Simulation summary

The recoil ejection of H3O from the surface of amorphous HfO2 with 6.7 OH per nm², then modified (added HCl: 6.7 per nm²) (kick along the outward normal to the group H3O as a whole, which has no covalent bonds to the surface and whose O lies 0.41 Å below the highest atom, 1.19 nm² cell at 0 K, one trajectory after a recoil of 3.361 eV, the departing fragment being the kicked atoms with any ligands that hung on them, less any that have broken away) was studied in r2SCAN molecular dynamics (remark: may be off, as the trajectory didn't conserve energy well; a learned potential made the glass), where its height of the departing fragment above its starting position at 102.64 fs equals 3.51 Å and its height of the departing fragment above its starting position at 126.38 fs equals 4.01 Å.